First-principles data

[LAK on r2SCAN geometries] amorphous InGaZnO4 of low density (5.24 g/cm³), Ga atom (bonded to 4 O; 3.58 Å from the defect) at an O vacancy holding two H (charge +2; as one H on metal and a hydroxyl; the missing O was bonded to 2 Ga and 1 Zn; nearest metals Ga at 1.9 Å, Ga at 1.9 Å, Zn at 2.6 Å, In at 3.6 Å and Ga at 3.8 Å) (remark: such values missed their lab check; a learned potential made the glass): C_Q (e²qQ/h) of ⁷¹Ga = -20.4 MHz